Calculated properties

PBEsol predicts that NiAs-type aluminium arsenide (biaxially strained by -1% in the (0001) plane) has a density of states within about 0.2 eV of the Fermi energy of 0.223 states/eV per atom, a mean carrier speed at the Fermi energy of 6.241 10⁵ m/s, an energy difference ΔE with respect to the unstrained lattice of 1.324 meV per atom and a mean in-plane stress σ_∥ (positive = tensile) of -1.450 GPa.
PBEsol+DMFT gives FeGe2 (I4/mcm) a maximum dynamically screened moment of a d shell in the paramagnetic state of 0.789 μ_B, a max. instantaneous d moment of 1.826 μ_B and a quasiparticle mass enhancement of 2.277.
LDA predicts that O (P42/mnm) (at 3 GPa) has a net magnetization of 1.00 μ_B/atom.
MACE-MPA-0 (machine-learned potential) gives anatase TiO2 (I41/amd) (+1.12% shear strain between [001] and [100]) an energy difference ΔE with respect to the unstrained lattice of 0.246 meV per atom and a stress in shear of 0.600 GPa.
SevenNet-l3i5 (machine-learned potential) predicts that Cs2YScSe4 (P-3m1) (on the lattice of Cs2YScS4) has a shear modulus (VRH average) of 23.30 GPa, a modulus of elasticity (Hill average) of 62.06 GPa, an elastic constant C11 of 80.10 GPa, an elastic constant C12 of 46.16 GPa, an elastic constant C13 of 50.12 GPa and an elastic constant C33 of 107.7 GPa.
LDA gives GaPRb (C2/m) a ΔH_f of -0.48 eV per atom.
PBEsol predicts that Rh7Sn3 (C2/m) has a density of states within about 0.2 eV of the Fermi energy of 0.659 states/eV per atom.
r2SCAN predicts that ordered Cd0.25Mg0.75O (R-3m) has a lattice parameter a of 3.049 Å, a c-axis lattice parameter of 30.45 Å, a crystal density of 5.067 g cm⁻³ and an average nearest-neighbor distance ⟨d_NN⟩ of 2.141 Å.